Task: estimate the MACE-MPA-0 (machine-learned potential) result for In substituting for Mg in MgTaPd6 (P4/mmm) (1 in 4).
Answer: substitution energy 0.19 eV

Q: What does HSE06 give for CsNa2TaSe2S2 (Fmm2)?
A: The formation energy is -1.24 eV per atom.

Q: What does PBEsol give for the (110) HoNiBi surface (F-43m) (slab thickness = 4.5 Å) (remark: doubtful)?
A: The density of states within about 0.2 eV of the Fermi level is 1.844 states/eV per atom and the spin polarisation near the Fermi level is -74.92 %.

Q: What does mBEEF give for LaPt4Al3 (C2/m)?
A: The density of states within about 0.4 eV of the Fermi level is 0.285 states/eV per atom.

Task: estimate the TASK result for neutral Ca_Zn in CaMg6Zn6 (P6/mmm) (39-atom supercell).
Answer: density of states within about 0.4 eV of the Fermi level 0.291 states/eV per atom

Task: estimate the LDA result for the (101) K2OsO2Cl4 surface (I4/mmm) (slab thickness = 10.8 Å).
Answer: electron affinity 4.49 eV

Q: What does HSEsol give for a neutral Al-on-Au antisite (5-fold site) in SrAu2Al2 (P4/nmm) (40-atom cell)?
A: The density of states within about 0.4 eV of the Fermi level is 0.363 states/eV per atom.

Q: What does r2SCAN give for Nb2PdPtGe2 (Pmc21)?
A: The density of states within about 0.4 eV of the Fermi level is 0.548 states/eV per atom, the shear modulus (Hill average) is 65.64 GPa, the Young's modulus (Hill average) is 177.3 GPa, the energy of mixing from NbPtGe and NbPdGe in the Pnma structure is -5.230 meV/atom, the Poisson's ratio (Hill average) is 0.350 and the longitudinal speed of sound in a polycrystal is 5.094 km/s.